{"compound": "tetragonal ThNBr", "space_group": "P4/nmm, tetragonal", "method": "DD-r2SCANH with spin-orbit coupling", "calculated band gap [eV]": 4.14}
{"compound": "AcNiSi3", "space_group": "I4mm", "method": "GGA-PBEsol", "volume [Å³/atom]": 17.5}
{"compound": "Y5PdTe4", "space_group": "R-3m", "system": "compare: mixture", "method": "RPBE", "volume in RPBE [Å³ per atom]": 29.55, "formation energy in RPBE [eV per atom]": -1.185}
{"compound": "GeSiAs2", "space_group": "P63/mmc", "method": "r2SCAN+rVV10, averaged at 300 K", "mean hole mass [mₑ]": 0.281}